the gas-phase oxidative addition Ir(acac)(CO)2 + H2 → IrH2(acac)(CO)2 (acac: acetylacetonate) was studied in ωB97M-V//ωB97X-D3(BJ), where its κ$_{Eckart}$ (highest TS, 100 °C) equals 1.1, its κ$_{Eckart}$ (highest TS, 200 °C) equals 1, its κ$_{Eckart}$ (highest TS, 300 °C) equals 1 and its κ$_{Eckart}$ (highest TS, 400 °C) equals 1.
the gas-phase reaction [GaCl2(OH)]2 → 2 GaCl2(OH) was studied in a collision-limit estimate on CCSD(T)//PBE0-D3(BJ) (remark: not checked against measurements), where its log10 of the upper-bound first-order rate constant (s⁻¹) in the high-pressure limit at 200 °C equals -2.3, its log10 of the upper-bound first-order rate constant (s⁻¹) in the high-pressure limit at 300 °C equals 1.7 and its log10 of the upper-bound first-order rate constant (s⁻¹) in the high-pressure limit at 400 °C equals 4.4.
HfO$_2$, polar orthorhombic phase (Pca21) (film orientation (101), biaxial strain +1%, switching mode uniform, path via tetragonal) was studied in GGA-PBEsol (remark: not checked against measurements), where its polarization reversal barrier equals 73.8 meV per formula unit and its half the switched polarization along c equals 52.1 μC/cm².
Within harmonic transition-state theory on r2SCAN+rVV10//rev-vdW-DF2, the reaction CHCCHCHC* → CCHCHC* + CH* on Al-terminated γ-TiAl(110) (remark: the same calculation in rev-vdW-DF2 missed its lab check on barriers; the slab's lower magnetic state isn't used) is found to have a log10 of the forward rate coefficient in s⁻¹ at 200 °C of 8.0, a log10 of the forward rate coefficient in s⁻¹ at 300 °C of 9.0, a log10 of the forward rate coefficient in s⁻¹ at 400 °C of 9.7 and a log10(k$_{rev}$/s⁻¹) at 300 °C, per site at unit coverages of 3.3.
An O atom (bonded to 2 Ga and 1 Zn; 2.84 Å from the defect) at an O vacancy holding one H (charge +1; as H on metal; the missing O was bonded to 2 Ga and 1 Zn; nearest metals Ga at 1.9 Å, Zn at 2.4 Å, Ga at 2.9 Å, Ga at 3.0 Å and In at 3.5 Å) in InGaZnO$_4$ in the amorphous phase was studied in LAK on r2SCAN geometries (remark: such values missed their lab check; a learned potential made the glass), where its ¹⁷O quadrupole coupling constant (C_Q) equals 5.23 MHz.
the aqueous HF + H$_3$O⁺ etch step on an oxidized Ta nitride surface (cluster TaO(OH)$_2$-NHTaO(OH)$_2$, Ta-N bond broken) (reactants plus 3 explicit H2O, preformed etchant complex conc. 1 M, incoming group attaches to the metal first) was studied in ωB97M-V/SMD//B3LYP-D4 (remark: this method missed its lab check; the metal has fewer neighbors than in many solids, so may react far more easily than its film; the metal may hold too few waters; ωB97M-V's barriers on metals are below measured ones; forms with a further bridge, which can be much lower, were left out), where its Gibbs energy of activation at 25 °C taken as the largest increase from the reactants or any preceding minimum equals 54.6 kJ/mol and its log10 k (Eyring, per bond, k in s⁻¹, 25 °C, 1 M preassociated etchant) equals 3.2.
Within r2SCAN+rVV10, tetragonal (P42/nmc) HfO2 with Sn on 3.12% of the cation sites and uncompensated vacancies on 3.12% of the O sites (stress-free, one quasi-random Hf31SnO62 cell) is found to have a mean Bader net atomic charge on tin of 0.43 e, a mean Bader net atomic charge on hafnium of 2.72 e and a mean Bader net atomic charge on oxygen of -1.37 e.
La–Ga co-doped polar o-phase Hf$_{0.5}$Zr$_{0.5}$O$_2$ (Pca2_1) with La on 3.12% and Ga on 3.12% of cation sites, compensated by vacancies on 1.56% of O sites (no applied stress, one SQS realization with cell contents Hf$_{15}$Zr$_{15}$LaGaO$_{63}$) was studied in r2SCAN+rVV10, where its mean Bader net atomic charge on lanthanum equals 2.12 e, its mean Bader net atomic charge on hafnium equals 2.73 e, its mean Bader net atomic charge on zirconium equals 2.69 e, its mean Bader net atomic charge on gallium equals 1.99 e and its mean Bader net atomic charge on oxygen equals -1.35 e.
the molybdenum–lutetium neutral-atom pair in isolation (energies in the center-of-mass system, classical scattering by the repulsive branch of the lowest state identified) was studied in scalar-relativistic PBE0 (remark: not checked against measurements), where its diffusion cross section at 100 eV equals 4.70 Å², its diffusion cross section at 300 eV equals 3.13 Å², its diffusion cross section at 1000 eV equals 1.85 Å² and its diffusion cross section at 3000 eV equals 1.04 Å².
AlMe3 adsorbed on 4H-SiC(0001), with one H on each top Si atom (molecular adsorption, coverage 1.02 nm⁻²) was studied in ωB97M-V//r2SCAN+rVV10 (remark: not checked against measurements), where its adsorption energy referenced to half a gas-phase Al2Me6 dimer equals 0.03 eV.
an isolated pair of neutral He and Zr atoms (lowest electronic state found, relative to the separate atoms) was studied in scalar-relativistic r2SCAN (remark: not checked against measurements; r2SCAN's free Zr atom has a configuration that isn't the lowest in CCSD(T)), where its pair potential V(r) at r = 1.2 Å equals 9.161 eV, its pair potential V(r) at r = 1.3 Å equals 5.872 eV, its pair potential V(r) at r = 1.4 Å equals 3.704 eV, its pair potential V(r) at r = 1.5 Å equals 2.301 eV, its pair potential V(r) at r = 1.6 Å equals 1.409 eV and its pair potential V(r) at r = 1.8 Å equals 0.521 eV.
gaseous SnMe3Br (name: bromotrimethyltin) was studied in ωB97X-D3(BJ), where its ZPVE equals 2.984 eV.
an additional F atom in a-WSi$_2$ (averaged over structural models) was studied in r2SCAN on a learned potential's geometries (remark: a learned potential made the glass; too high, as those sites weren't relaxed in DFT), where its median energy of its other sites above the most stable equals 2.18 eV.
The reaction HfCl4 → HfCl3* + Cl* at a full inhibitor layer of 2,2,6,6-tetramethyl-3,5-heptanedione (enol) (bound by Hthd → C11H19O2* + ½ H2; 1.3 per nm²), less one molecule per cell, on clean (111) facet of Cu (1.48 nm² slab cell, gas phase at 10 Pa) was studied in transition-state theory on optB88-vdW//r2SCAN+rVV10 (remark: not checked against measurements; with estimated vibrations), where its Arrhenius activation energy of the surface reaction starting from the adsorbed state at 250 °C equals 0.20 eV, its log10 of the forward rate constant from the adsorbed state (s⁻¹) at 250 °C equals 11.2, its log k$_b$ (base 10, backward reaction, s⁻¹) at 250 °C equals 11.4 and its log10 of the one-way (forward) rate per site in s⁻¹ at 250 °C, with no reverse reaction equals 4.1.
Within r²SCAN, an In atom (bonded to 5 O; 3.28 Å from the defect) at an O vacancy (charge +2; the missing O was bonded to 3 In; nearest metals In at 2.1 Å, In at 2.2 Å, In at 2.3 Å, In at 3.2 Å and In at 3.3 Å) in amorphous In-Ga-Zn oxide (In:Ga:Zn = 3:1:1) (remark: not checked against measurements; a learned potential made the glass; without the cell's charged background, about 0.2 eV higher per unit of positive charge; with the core hole its sign may differ) is found to have a ΔE$_B$(In 1s, initial state) with respect to the pristine-film In average of -0.07 eV and a change in the atom's initial-state In 1s binding energy on introducing the defect of 0.15 eV.
Within r2SCAN+rVV10//rev-vdW-DF2, the reaction BHCl2* → BHCl* + Cl* on Rh(111) (remark: the same calculation in rev-vdW-DF2 missed its lab check; the slab's lower magnetic state isn't used; further bonds break past the saddle) is found to have a transition-state energy relative to the adsorbed reactant of 0.10 eV and an apparent activation energy relative to the gas-phase reactant of -2.08 eV.